Calculated properties

Cd5Mg7O12 (No. 164) | DFT (r2SCAN) | electronic permittivity by r2SCAN 4.16
MgGa2GeP4 (I-4) | DFT (r2SCAN) | electronic permittivity by r2SCAN 9.18